Simulation summary

| crystal | symmetry | expt. | theory | remark | formation energy per atom [eV per atom] |
|---|---|---|---|---|---|
| Sr2Zn2As3 | C2/m | - | r²SCAN | - | -1.0 |
| ZrScTi2Ni8In4 | I4/mmm | - | PET-OMat-S (machine-learned potential) | - | -0.4 |
| SiS2 (silicon disulfide) | P63/mmc | SiS2 (Ibam): formation enthalpy -250.6 kJ/mol (298 K) | RPA@r2SCAN | - | -0.3 |
| La2Cu2Ag | Immm | - | PBEsol | - | -0.2 |
| KAg3CdC6N6 | P312 | - | r²SCAN | doubtful: it relaxed to a cell whose proportions differ from the given one's by over 8% | 0.1 |
| Cs2AuAs | Cmcm | - | LDA | doubtful: it includes the strain energy of another functional's geometry | -0.5 |
| BaCaMg4P4 | Cmmm | - | PET-OMAD-S (machine-learned potential) | - | -0.8 |
| Sn2ReS3Se3 | Cm | - | HSE06 | doubtful: it includes the strain energy of another functional's geometry | -0.1 |
| UMo6S8 | R-3 | - | PBEsol | - | -0.9 |
| LiAcFeH6 | P3m1 | - | mBEEF | - | -0.4 |
| CsGdSeS | P2/m | - | HSE06 | - | -1.9 |
| Sc2AgGa2 | P4/mbm | - | PBEsol | - | -0.6 |
| Cd5Be3Se6Te2 | R3m | - | PET-MAD-S 1.6 (machine-learned potential) | - | -0.6 |
| Mg4HgO5 | C2/m | - | AM05 | - | -2.2 |
| MgY2Ag | I-4m2 | - | OFR2 | doubtful: it includes the strain energy of another functional's geometry | -0.1 |
| PdNiSi | P4/nmm | - | r2SCAN+rVV10 | - | -0.7 |